{"compound": "TaV2MoO6", "space_group": "R3", "system": "2.5 GPa", "method": "SevenNet-l3i5 (machine-learned potential)", "remark": "without LO-TO splitting", "top zone-centre optical mode [cm⁻¹]": 693}